Simulation summary

ωB97X-D3(BJ) gives the gas-phase protolysis BCl(CH3)2 + HCl → BCl2CH3 + CH4 a d(B-C) for the reacting bond of reactant 1 of 1.56 Å, a Mayer bond order (MBO) of the reactive B–C bond in the first reactant of 1.20, a B partial charge in the first reactant (Hirshfeld scheme) of 0.20 e, a R_H–Cl (reacting bond in reactant 2) of 1.28 Å and a Mayer bond order in reactant 2 of the H–Cl bond involved in the reaction of 0.99.